First-principles data

Within r2SCAN with spin-orbit coupling, Mg3HgTe4 (P-43m) is found to have a Δ_SO (r2SCAN+SOC) of 0.797 eV, a r2SCAN spin splitting at the valence band maximum of 0.000 meV, a CB-edge spin splitting Δ_c from r2SCAN of 0.000 meV, a linear spin-splitting coefficient at the conduction band minimum (r2SCAN) of 0.00 eV Å and a Rashba contribution to the spin texture at the conduction band edge (r2SCAN) of 0.00 %.
Within r2SCAN with spin-orbit coupling, AgCuZnSiTe4 (I-4) is found to have a Δ_SO (r2SCAN+SOC) of 0.570 eV, a r2SCAN spin splitting at the valence band maximum of 0.000 meV, a VBM k-linear spin-splitting strength (r2SCAN+SOC) of 0.24 eV Å, a Rashba-like share of the spin pattern at the top of the valence band (r2SCAN meta-GGA) of 0.00 % and a CB-edge spin splitting Δ_c from r2SCAN of 0.000 meV.
MgBeTe2 (I-42d) was studied in r2SCAN with spin-orbit coupling, where its Δ_SO (r2SCAN+SOC) equals 0.872 eV, its r2SCAN spin splitting at the valence band maximum equals 0.000 meV, its VBM k-linear spin-splitting strength (r2SCAN+SOC) equals 0.00 eV Å, its Rashba-like share of the spin pattern at the top of the valence band (r2SCAN meta-GGA) equals 0.00 % and its CB-edge spin splitting Δ_c from r2SCAN equals 0.000 meV.
Within r2SCAN with spin-orbit coupling, Cd4Te3Se (P-43m) is found to have a Δ_SO (r2SCAN+SOC) of 0.736 eV, a r2SCAN spin splitting at the valence band maximum of 0.000 meV, a CB-edge spin splitting Δ_c from r2SCAN of 0.000 meV, a linear spin-splitting coefficient at the conduction band minimum (r2SCAN) of 0.00 eV Å and a Rashba contribution to the spin texture at the conduction band edge (r2SCAN) of 0.00 %.